First-principles data

r2SCAN meta-GGA predicts that Nb_Au in A15 Ta3Au (with 12.5% niobium) has a lattice constant a of 5.217 Å, a mean distance from the doped site to its 12 nearest neighbours of 2.894 Å and a change in volume per atom of 0.480 %.
HSE06 hybrid DFT gives BaCu2HfSe4 (space group I222) a lattice constant a of 6.480 Å, a lattice constant b of 7.895 Å, a lattice constant c of 8.603 Å, a density of 5.726 g/cm³, a mean distance to the nearest neighbour of 2.486 Å and a shortest distance between two atoms of 2.320 Å.
HSE06 hybrid DFT predicts that Be2Zn3SSe4 (space group I-4m2, #119) has a lattice constant a of 3.814 Å and a lattice constant c of 27.45 Å.
HSE06 hybrid DFT gives Zn2SnSe4 (space group I-42m, #121) a lattice constant a of 5.729 Å and a lattice constant c of 11.20 Å.
r2SCAN meta-GGA predicts that Ni substituting for Ag (site 2 of 3) in Ag3Cu5 (space group P4mm) (1 in 12) has a lattice constant a of 2.786 Å, a lattice constant c of 13.85 Å, a mean distance from the doped site to its 12 nearest neighbours of 2.628 Å and a change in volume per atom of -1.598 %.
r2SCAN meta-GGA predicts that LiScIrSb (space group F-43m) has a lattice constant a of 6.417 Å, a density of 9.197 g/cm³, a mean distance to the nearest neighbour of 2.779 Å and a shortest distance between two atoms of 2.779 Å.
r2SCAN meta-GGA predicts that Cd_Cu in Pt2CuAl (space group P4/mmm, #123) (substitution level 1/8) has a lattice constant a of 3.982 Å, a lattice constant c of 3.532 Å, a mean distance from the doped site to its 12 nearest neighbours of 2.781 Å and a change in volume per atom of 1.825 %.
r2SCAN meta-GGA gives Cd_Tl (site 1 of 2) in ordered K0.5Na0.5TlBr2 (space group P2/m, #10) (substitution level 1/8) a lattice constant a of 7.887 Å, a lattice constant b of 4.544 Å, a lattice constant c of 8.076 Å, a mean distance from the doped site to its 6 nearest neighbours of 3.392 Å and a change in volume per atom of 0.054 %.